crystal	theory	remark	calculated Tauc optical gap [eV]	index of refraction at 633 nm
amorphous In88W12 oxide	r2SCAN with HSE06's shift	a learned potential made the glass	2.833	2.114
Ti₂₈.₇Te₄.₇O₆₆.₇ glass	r2SCAN with HSE06's shift	a learned potential made the glass	3.701	2.381
Al₁₃.₇Zr₁₂.₃Ta₈.₂O₆₅.₈ glass	r2SCAN with HSE06's shift	a learned potential made the glass	4.949	2.003
amorphous Si71Y29 oxynitride with 39% N	r2SCAN with HSE06's shift	a learned potential made the glass	4.772	1.860